At the r²SCAN level, CaNi4Ir2 (I4/mmm) shows an electron occupation of the 3d subshell per nickel atom of 8.9, a centre of gravity of the occupied Ni 3d states with respect to the Fermi energy of -1.76 eV, an electron occupation of the 5d subshell per iridium atom of 8.0 and a centre of gravity of the occupied Ir 5d states with respect to the Fermi energy of -3.55 eV.
At the r2SCAN+rVV10 level, Cs2CdH2Br6 (C2/m) shows an electron occupation of the 5p subshell per cesium atom of 6.0, a barycentre of the filled part of the Cs 5p band referenced to the valence band edge Ev of -6.97 eV, an electron occupation of the 4d subshell per cadmium atom of 10, a barycentre of the filled part of the Cd 4d band referenced to the valence band edge Ev of -7.29 eV, an electron occupation of the 1s subshell per hydrogen atom of 0.5 and a barycentre of the filled part of the H 1s band referenced to the valence band edge Ev of -5.84 eV.
At the r2SCAN+rVV10 level, Cd4Te3S (Pmm2) shows an electron occupation of the 3p subshell per sulfur atom of 5.2 and a barycentre of the filled part of the S 3p band referenced to the valence band edge Ev of -2.79 eV.
At the r²SCAN level, thallium tungstate (P-3m1) shows an electron occupation of the 6s subshell per thallium atom of 1.8, a barycentre of the filled part of the Tl 6s band referenced to the valence band edge Ev of -2.74 eV, an electron occupation of the 6p subshell per thallium atom of 0.5, a barycentre of the filled part of the Tl 6p band referenced to the valence band edge Ev of -3.06 eV, an electron occupation of the 5d subshell per tungsten atom of 3.2 and a barycentre of the filled part of the W 5d band referenced to the valence band edge Ev of -3.93 eV.